DFT results

Calculations on C2 Nb5 in C2/c with r²SCAN yield a theoretical bandgap energy of 0.00 eV. Calculations on Pd3 Ta1 in P21/m with HISS yield a theoretical bandgap energy of 0.00 eV.